DFT results

compound & space group & case & theory & remark & result \\
\hline
monoclinic hafnium dioxide & P2$_{1}$/c, No. 14 & tungsten on the hafnium site neighboring zirconium on the hafnium site, charge +1, spin 1/2, about C1 symmetry, nucleus: O with 1 W at 1.91 Å and 2 Hf at 2.15 to 2.19 Å, 1.91 Å from the atom with the most spin & HSE06 & - & ¹⁷O hyperfine coupling (A$_{xx}$ + A$_{yy}$ + A$_{zz}$)/3 3.65 MHz; A$_{dip}$(¹⁷O) (A∥ = A$_{iso}$ + 2A_dip) -6.00 MHz; C$_{Q}$(¹⁷O) 2.68 MHz; EFG asymmetry parameter η 0.83; ∫(ρ↑ − ρ↓) dV over the atom's Voronoi cell 0.029 electrons; s contribution to the site's PAW-sphere spin magnetisation -0.001 electrons \\
alpha-cristobalite SiO$_{2}$ (101) surface carrying 4.9 × 10¹⁴ single silanols/cm² & - & band of the B-O stretch of O bonded to B and Si (mixed with the symmetric B-O stretch of OH bonded to B; one mode per cell) at the reacting site before the step B-O-H* + Hf(NMe2)4 → B-O-Hf(NMe2)3* + HNMe2 (earlier: BCl3 binds at O-H and loses Cl as HCl, then H2O replaces the grafted group's Cl with OH, releasing HCl (twice)), A$_{cell}$ = 1.6 nm² & PBEsol & not checked against measurements; rough, from few k-points & total in-plane IR intensity per cell (both components added) 350 km/mol \\
alpha-aluminium oxide & - & carbon on the aluminum site neighboring gallium on the aluminum site, charge +2, spin 1/2, about C1 symmetry, nucleus: Al with 5 O at 1.80 to 1.94 Å, 1.88 Å from the atom with the most spin & r²SCAN on HSE06 geometries & the isotropic part lacks core polarization & isotropic component of the aluminum-27 hyperfine interaction -18.3 MHz; b(²⁷Al) = (A$_{∥}$ − A$_{iso}$)/2 0.86 MHz \\